When an MFM capacitor at 0 V (ferroelectric: tetragonal P4mm BaTiO3 (001), both electrodes: Pt (001)) (BaO-terminated, 25 cation planes thick, fcc Pt electrodes lattice-matched to the film, sharp monodomain model, cation planes numbered from the interface P points away from) is calculated with r2SCAN+rVV10 (remark: not checked against measurements), the local density of states at the Fermi energy in cation plane 25 is 0.019 per eV per cation.